Simulation summary

According to r2SCAN, HfTaC2 (R-3m) has a formation energy from the elements of -0.94 eV per atom.
According to r2SCAN, Al$_{8}$Cu$_{4}$Ho (I4/mmm) has an average volume per atom of 14.9 Å^3/atom.
According to derived from the RPA on the volume (on r2SCAN's orbitals), thortveitite (Sc2Si2O7) (C2/m) has a theoretical density from the RPA equilibrium volume of 3.38 g/cm3. Measurements on Sc2Si2O7 (C2/m) find a density of 3.3 g/cm³ (thortveitite).
At the r2SCAN level, L12 InNi$_{3}$ shows a ρ$_{calc}$ of 9.55 g/cm3, an energy above the convex hull of competing phases of 71 meV/atom, a cohesive energy of 4.13 eV per atom and a total density of states (TDOS) at E$_{F}$ of 0.67 per eV per atom.
According to r2SCAN, Fe$_{5}$Pt$_{4}$ (I4/mmm) has an incompressibility of 208 GPa.
According to r2SCAN+rVV10, Th4SiAs3 (P2/c) has a magnetization M of 0.00 Bohr magnetons per atom.
At the HSE06 level, double perovskite Cs2AgInF6 (Fm-3m) shows a calculated smallest valence-to-conduction band separation at the same k-point of 4.09 eV.
According to HSE06, pyrochlore Lu$_{2}$Mn$_{2}$O$_{7}$ has a calculated smallest valence-to-conduction band separation at the same k-point of 2.86 eV, a ρ$_{calc}$ of 8.09 g/cm3 and an energy above the convex hull of competing phases of -26 meV/atom.
According to r2SCAN, Ba$_{2}$HgS$_{3}$ (Pnma) has an energy to release solid elemental sulfur of 0.68 eV per S atom and a mass fraction released as S in the first step of 5.6 %.
According to r2SCAN0, LuInF6 (Fm-3m) has a calculated band gap E$_{g}$ of 9.27 eV.
According to r2SCAN, NbSi$_{2}$Ti$_{2}$ (P4/mbm) has a shear modulus G of 110 GPa and a tensile modulus of 270 GPa.
According to r2SCAN+rVV10, As$_{3}$Ca$_{3}$Ga (Pnma) has a ρ$_{calc}$ of 4.06 g/cm3, an energy above the convex hull of competing phases of -21 meV/atom and a cohesive energy of 3.90 eV per atom. When it is measured, the density is 4.02 g/cm³ (orthorhombic, calculated from X-ray cell).
According to r2SCAN, chalcopyrite As$_{2}$GeZn (I-42d) has a calculated band gap E$_{g}$ of 0.60 eV. When it is measured, the band gap is 1.15 eV (chalcopyrite, 300 K).
At the r2SCAN level, MnN$_{3}$Th$_{2}$ (Immm) shows an average volume per atom of 14.4 Å^3/atom.
According to r2SCAN, Tc$_{2}$ZnZr$_{3}$ (P4/mmm) has a ρ$_{calc}$ of 8.21 g/cm3, an energy above the convex hull of competing phases of 1 meV/atom, a cohesive energy of 5.59 eV per atom and a total density of states (TDOS) at E$_{F}$ of 0.73 per eV per atom.
At the r2SCAN level, the (11-20) facet of Al$_{2}$Rh$_{3}$Sc (P-3m1) shows a vacuum work function of 4.37 eV.